{"formula": "Ca2Pt4Ga3Ge", "sg": "P-4m2", "xc": "DFT-r2SCAN", "unscreened Drude plasma frequency ħω_p [eV]": 3.92, "minimum unscreened plasma energy over polarizations [eV]": 2.70, "first (lowest) plasmon energy [eV]": 13.78, "negative of the ratio of the real to the imaginary part of the permittivity at 633 nm": 0.80, "solar absorptance αs (opaque) [%]": 33, "daylight transmission at 10 nm thickness [%]": 30}
{"formula": "C12H12MnN10O2", "sg": "#14", "xc": "r2SCAN+rVV10", "electron DOS effective mass [m₀]": 3.6, "effective density of states in the conduction band at 300 K [cm⁻³]": 1.7e+20, "separation between the lowest conduction band and the next one of the same spin [eV]": 0.01, "density of states effective mass of holes [m₀]": 19, "valence-band effective DOS at 300 K [cm⁻³]": 2.1e+21, "separation of the two highest valence bands in the VBM spin channel [eV]": 0.23}